* monoclinic HfO2 (P21/c, no. 14), N-Sn pair (NO–SnHf), charge +1, on the O site with 3 Hf at 2.04 to 2.14 Å, atom: Hf with 6 O at 2.04 to 2.26 Å and 1 N at 2.20 Å, 2.2 Å from the defect: HSE06 ΔSCF on r2SCAN geometries (remark: such values missed their lab check, which had only other elements; the frozen core may make Hf's shifts 10 to 20% too large) Hf 4f core-electron binding energy shift (ΔCEBE) relative to the pristine lattice 0.11 eV